[HSE06 on r2SCAN geometries] non-crystalline InGaZnO4, O atom (bonded to 2 Ga and 2 Zn; 2.80 Å from the defect) at an O vacancy (charge +2; the missing O was bonded to 2 Ga and 1 Zn; nearest metals Ga at 2.3 Å, Zn at 2.4 Å, Ga at 2.4 Å, Ga at 3.1 Å and In at 3.5 Å) (remark: such values missed their lab check; a learned potential made the glass): electric quadrupole coupling constant C_Q of the O-17 nucleus = 4.35 MHz